Computed values

We ran MS1 on Ba2CrNbO6 (Fm-3m) (remark: not the ground state) and found that its direction-averaged hole mass mh (harmonic mean) is 2.969 mₑ and its largest local spin magnetic moment μ_spin is 2.764 μ_B.

When ScNaRb2Cl6 (Fm-3m) (same cell size and shape as Rb2NaAlCl6) is calculated with hybrid DFT (HSE06), the mean nearest-neighbour distance is 2.702 Å and the average Sc-site bond length (6 nearest neighbors) is 2.454 Å.

When InGa2AsS3 (Cm) is calculated with DFT (r2SCAN), the direction-averaged hole mass mh (harmonic mean) is 0.752 mₑ.

We ran DFT-LDA on NbSe2 (R-3m) and found that its minimum optical phonon frequency ω_min at the Γ point (imaginary modes negative) is 150.2 cm^-1.

We ran optB88-vdW on Zr2HfCN2 (I4mm) (remark: doubtful: it includes the strain energy of another functional's geometry) and found that its formation enthalpy is -1.70 eV atom⁻¹.

When Al2Ru7 (P-3m1) (same cell size and shape as Fe7Al2) is calculated with DFT-LDA, the mean density of states in a window of roughly ±0.2 eV centred on EF is 0.955 states/eV per atom and the largest local spin magnetic moment μ_spin is 0.001 μ_B.

When SeO3 (P21/c) is calculated with optPBE-vdW (remark: without LO-TO splitting), the top zone-centre optical mode is 966 cm^-1.

We ran DFT-LDA on ZnPtLa (P-6m2) and found that its mean density of states in a window of roughly ±0.2 eV centred on EF is 0.622 states/eV per atom and its average electron speed at the Fermi level is 4.793 10⁵ m/s.